polar orthorhombic HfO2 (Pca21, orthorhombic), scandium–silicon complex (ScHf–SiHf), charge 0, spin 1/2, about C1 symmetry, nucleus: O with 1 Si at 1.86 Å and 2 Hf at 2.09 to 2.21 Å, 2.28 Å from the atom with the most spin; DD-PBE0 on HSE06 geometries (remark: a lower, rearranged state exists; the electron may be partly the host's own); ¹⁷O hyperfine coupling (A_xx + A_yy + A_zz)/3: -37.1 MHz; anisotropic ¹⁷O hyperfine coupling constant b (A∥ = a + 2b): -31.6 MHz; oxygen-17 quadrupole coupling constant (QCC): -2.93 MHz; Voronoi spin population of the atom: 0.185 electrons
α-Al2O3 (R-3c, rhombohedral), zinc–zinc complex (ZnAl–ZnAl), charge +1, spin 3/2, about C1 symmetry, nucleus: O with 3 Al at 1.89 to 1.98 Å and 1 Zn at 2.09 Å, 2.57 Å from the atom with the most spin; r²SCAN on HSE06 geometries (remark: the ground state is unsure; in a test radical the isotropic part was over 25% off the all-electron value); ¹⁷O hyperfine coupling (A_xx + A_yy + A_zz)/3: -13.8 MHz; anisotropic ¹⁷O hyperfine coupling constant b (A∥ = a + 2b): -14.2 MHz
rutile SnO2, molybdenum substitutional on tin (MoSn), charge 0, spin 1, about C2h symmetry, nucleus: O with 1 Mo at 2.03 Å and 2 Sn at 2.07 to 2.08 Å, 2.03 Å from the atom with the most spin, mean of 2 alike; HSE06; ¹⁷O hyperfine coupling (A_xx + A_yy + A_zz)/3: 2.03 MHz; anisotropic ¹⁷O hyperfine coupling constant b (A∥ = a + 2b): 1.20 MHz; oxygen-17 quadrupole coupling constant (QCC): 4.90 MHz; electric field gradient asymmetry parameter: 0.42; Voronoi spin population of the atom: 0.046 electrons; net s-electron spin within the atom's projector augmented-wave sphere: -0.001 electrons
bixbyite Y2O3, hydrogen–hydrogen complex (H(i)–H(i)), charge -1, spin 1/2, about C3 symmetry, nucleus: O with 4 Y at 2.26 to 2.35 Å and 1 H at 2.40 Å, 2.4 Å from the atom with the most spin, mean of 3 alike; r²SCAN on HSE06 geometries (remark: this charge is never the stable one; in a test radical the isotropic part was over 25% off the all-electron value); ¹⁷O hyperfine coupling (A_xx + A_yy + A_zz)/3: -24.4 MHz; anisotropic ¹⁷O hyperfine coupling constant b (A∥ = a + 2b): -14.0 MHz